Computed values

formula & symmetry & case & functional & remark & result \\
\hline
amorphous Ga-Zn oxide (Ga:Zn = 1:5) & - & O atom (bonded to 3 Zn; 3.26 Å from the defect) at an O vacancy holding one H (charge +1; as H on metal; the missing O was bonded to 4 Zn; nearest metals Zn at 1.7 Å, Zn at 2.1 Å, Zn at 2.7 Å, Zn at 2.7 Å and Ga at 3.2 Å) & r2SCAN & not checked against measurements; a learned potential made the glass; without the cell's charged background, about 0.2 eV higher per unit of positive charge; with the core hole its sign may differ & initial-state O 1s binding-energy shift (relative to its element's mean in the defect-free film) -0.78 eV; initial-state O 1s binding-energy shift (relative to the same atom without the defect) -0.06 eV \\
a-In–Ga–Zn–O with cation ratio In:Ga:Zn = 2:1:1 & - & O atom (bonded to 3 In and 1 Zn; 3.44 Å from the defect) at an O vacancy (charge 0; the missing O was bonded to 2 In, 1 Ga and 1 Zn; nearest metals Zn at 1.4 Å, In at 2.3 Å, In at 2.4 Å, Ga at 2.4 Å and Zn at 3.5 Å) & HSE06 on r2SCAN geometries & such values missed their lab check; a learned potential made the glass; it may ionize in a larger cell & quadrupole coupling C_Q of ¹⁷O 2.21 MHz \\
monoclinic zirconium dioxide & P2_1/c & Re substitutional on Zr, total magnetic moment 2 μB for q = +1 and 3 μB for q = 0 & HISS & a lower electronic state was found; the host also self-traps holes; such values missed their lab check & emission width at 0 K (hole capture at charge 0) 0.46 eV \\
a-In–Ga–Zn–O with cation ratio In:Ga:Zn = 5:1:3 & - & O atom (bonded to 1 In, 2 Ga and 1 Zn; 2.77 Å from the defect) at an O vacancy holding one H (charge +1; as H on metal; the missing O was bonded to 1 Ga and 2 Zn; nearest metals Ga at 1.9 Å, Zn at 2.0 Å, Zn at 2.3 Å, In at 3.0 Å and Ga at 3.4 Å) & HSE06 on r2SCAN geometries & such values missed their lab check; a learned potential made the glass & quadrupole coupling C_Q of ¹⁷O 3.52 MHz \\
Nb(110) with a terrace Cl density of 0.8 per nm² & - & etch step *NbCl + *Cl → NbCl2(g) (the Nb is an adatom, and takes Cl from the terrace), cell area 1.23 nm² & r2SCAN+rVV10 & not checked against measurements & reaction energy (to the adsorbed products, before desorption) 0.10 eV \\
wurtzite-structure AlN with 33.3% of its cation sites occupied by Sc & - & (0001) thin film under +3% biaxial strain, one quasirandom Al32Sc16N48 supercell, monodomain state & PBEsol & not checked against measurements & piezoelectric constant e31 -0.83 C/m²; piezoelectric constant e15 -0.08 C/m²; piezoelectric constant e31,f of a clamped film -5.98 C/m² \\
NiSi-on-NiSi(111) thermal ALD (Ni/Si-terminated starting surface, NiCl2 pulse, then SiHCl3 pulse, then H2 pulse) & - & doses: 10 Pa for 2 s then 100 Pa for 10 s then 100 Pa for 10 s, with 5 s purges & a mean-field microkinetic model on rev-vdW-DF2 (worse than guessing on published processes) & this model missed its lab check; growth from the precursor alone may be false; self-limited growth, off the film's composition; the amount may depend on the film's assumed reach; growth may be false, as a reactant would probably just condense & net Ni growth per cycle (200 °C) 10 atoms/nm²; net Si growth per cycle (200 °C) 5.2 atoms/nm² \\
reaction H2* → 2 H* on Ru(0001) precovered with 1.9 PhEt per nm² & - & 1.59 nm² cell, PhEt: ethylbenzene & RPBE//rev-vdW-DF2 & not checked against measurements; an adsorbed state may be short-lived & reaction energy (each species adsorbed separately) -1.02 eV \\
monoclinic HfO2 & P21/c & Nb on Hf's site next to a vacancy of O, on the O site with 3 Hf neighbours at a mean 2.08 Å, net spin 1 μB at charge -2 and 2 μB at charge -3, in a metastable form at charge -2 & r2SCAN & the spin is unsure; such values missed their lab check & relaxation energy (charge -2, from the geometry of charge -3) 0.66 eV; Huang Rhys factor (charge -2, from the geometry of charge -3) 22; effective phonon energy (charge -2, along the -2/-3 configuration coordinate) 20 meV; effective phonon energy (charge -3, along the -2/-3 configuration coordinate) 23 meV \\
isolated system of one neutral lanthanum atom and one neutral lutetium atom & - & lowest state found, referenced to the free atoms & scalar-relativistic MP2 & not checked against measurements & interaction energy (0.6 Å apart) 2257.6 eV; interaction energy (0.7 Å apart) 1278.6 eV; interaction energy (0.8 Å apart) 751.7 eV; interaction energy (0.9 Å apart) 461.6 eV; interaction energy (1 Å apart) 291.8 eV; interaction energy (1.1 Å apart) 186.8 eV \\
gaseous GaMe2(OH2) & - & name: aquadimethylgallium & ωB97M-V//ωB97X-D3(BJ) & - & Ga 4p share of the extra electron's orbital in the fragmented anion 33 %; Ga 4s share of the extra electron's orbital in the fragmented anion 28 %; C 2p share of the extra electron's orbital in the fragmented anion 17 %; H 1s share of the extra electron's orbital in the fragmented anion 8 %; C 2s share of the extra electron's orbital in the fragmented anion 4 %; share of the extra electron's orbital in the fragmented anion that lies outside the free atoms' occupied shells 7 % \\
CH2CHC* → CHCHC* + H* on Mo(110) & - & - & rev-vdW-DF2 & - & C-H distance in the transition state (breaking bond) 1.54 Å; magnitude of the transition state's imaginary frequency (rigid slab) 1066 cm-1; net Bader charge on the adsorbate in the transition state -1.46 e; zero-point correction to the forward barrier -0.15 eV \\
germanium & Fd-3m & PKA on the Ge sublattice, [-1 -0.52 -0.09] recoil in a 144-atom cell at 0 K, 4-fold Ge coordination, launched 43° from the vector to a bonded neighbour, initial line of flight passing 1.2 Å from the Ge atom 3.8 Å ahead & r2SCAN molecular dynamics & not checked against measurements & energy stored in the relaxed damage (after a recoil of 17.2 eV) 6.12 eV \\
hcp Ru(11-20) under a thin melt-quenched SiO2 layer deposited with about 4 extra O atoms per nm² & - & 41×10¹⁴ atoms/cm² in the layer, 2-sample average, 80 Å² lateral cell & PBEsol + Boltzmann transport & the same calculation in r2SCAN missed its lab check; a learned potential made the layer & diffuseness 1 - p of electron scattering (share of drift momentum lost, 0 if specular) 0.824; added resistivity times thickness per surface of a thick film (averaged over current directions) 6.37 μΩ cm nm; added resistivity times thickness per surface of a thick film (current along [0001]) 3.31 μΩ cm nm; added resistivity times thickness per surface of a thick film (current along [1-100]) 9.44 μΩ cm nm \\
O-site N dopant in amorphous InGaZnO (In/Ga/Zn = 1/3/2) & - & on a threefold O site with Ga (1.84, 1.85 Å) and Zn (1.99 Å) neighbors in the defect-free host, Fermi energy at the conduction band edge, with respect to ½N2 and ½O2 & HISS & a learned potential made the glass; not checked against measurements, and a related check on crystals missed; one site in one model & formation energy (charge +1) 6.36 eV; formation energy (charge -1) 3.52 eV \\
reaction IrO(Cp)* → IrO* + (Cp)* on Ir(111) & - & - & rev-vdW-DF2 & this method missed its lab check & activation barrier from the adsorbed reactant 0.51 eV \\
BF3 adsorbed on CH3-terminated Si(111), with one CH3 on each top Si atom & - & molecularly adsorbed at 0.87 per nm² & RPBE-D3//r2SCAN+rVV10 & not checked against measurements; at best metastable, as a reacted form is lower in r2SCAN+rVV10 & adsorption energy (negative if bound) -0.16 eV \\
β-Ga2O3 & C2/m & vacancy of Ga next to interstitial H, charge -1, spin 1/2, on the Ga site with 4 O at a mean 1.84 Å, about Cs symmetry, nucleus: O with 2 Ga at 1.98 Å, with the most spin & PBEsol on HSE06 geometries & - & isotropic ¹⁷O hyperfine coupling a -26.6 MHz; axial ¹⁷O hyperfine coupling b (A∥ = a + 2b) -110 MHz; quadrupole coupling eQVzz/h of ¹⁷O -10.9 MHz; net spin on the atom (in its Voronoi cell) 0.760 electrons \\
methylated amorphous SiO2 (a model of SiOCH), with 2.8 Si-CH3 and 1.4 OH per nm² & - & reaction Ru(tmm)(CO)3 → Ru(tmm)(CO)2* + CO (Ru(tmm)(CO)3 = tricarbonyl(trimethylenemethane)ruthenium) at a full inhibitor layer of butyltrihydroxysilane (bound by Si(nBu)(OH)3 → SiC4H11O3* + H*; 2.8 per nm²), 1.45 nm² cell, gas at 10 Pa & transition-state theory on rev-vdW-DF2//r2SCAN+rVV10 & not checked against measurements; a surface atom is drawn up, over an unknown barrier; an unconfirmed saddle; one patch of a glass that a learned potential made; the slab may have a lower form; with estimated vibrations & log10 of the net rate per site in s⁻¹, ignoring competing reactions (150 °C) -21.2; log10 of the net rate per site in s⁻¹, ignoring competing reactions (250 °C) -17.3; log10 of the net rate per site in s⁻¹, ignoring competing reactions (350 °C) -14.6 \\
gaseous Nb(OEt)2⁺ & - & triplet, cation of: diethoxoniobium & ωB97X-D3(BJ) & - & zero-point energy 3.851 eV \\
Br⁻ formation from gaseous TeO2Br2 by electron-induced ion-pair dissociation, leaving a rearranged TeO2Br⁺ fragment & - & - & PBE0-D3(BJ)//ωB97X-D3(BJ) & not checked against measurements & thermochemical threshold energy at 0 K 7.90 eV \\
substitutional yttrium at the Hf site in the 180° polarization domain wall lying on (100) in Pca2_1 HfO2 & - & no sign change of the tetragonal X2⁻ mode, polar layers in register, net charge -1, defect at fractional position (0, 0, 0) of the nonpolar parent, wall area 51 Å² per defect & LDA on r2SCAN+rVV10 geometries & not checked against measurements; the fixed cell favours places midway through a step; uncorrected for its images' field, which can attract the wall & binding energy to the wall (positive if they attract) 0.068 eV \\
gaseous SnCl4(NH3) & - & name: amminetetrachlorotin & B2GP-PLYP-D3(BJ)//ωB97X-D3(BJ) & not checked against measurements & vertical ionization energy 11.00 eV; adiabatic ionization energy 10.00 eV; vertical electron affinity 0.96 eV; adiabatic electron affinity 2.08 eV; anion vertical detachment energy 3.64 eV \\
beta-silicon nitride & P6_3/m & O substitutional on N adjacent to a N vacancy, charge +1, spin 1/2, on the N site with 3 Si at a mean 1.73 Å and the N site with 3 Si at a mean 1.74 Å, about Cs symmetry, nucleus: Si with 3 N at 1.72 to 1.75 Å, 2.71 Å from the atom with the most spin & HSE06 & this charge is never the stable one; the isotropic part lacks core polarization & isotropic ²⁹Si hyperfine coupling a -242 MHz; axial ²⁹Si hyperfine coupling b (A∥ = a + 2b) -19.0 MHz \\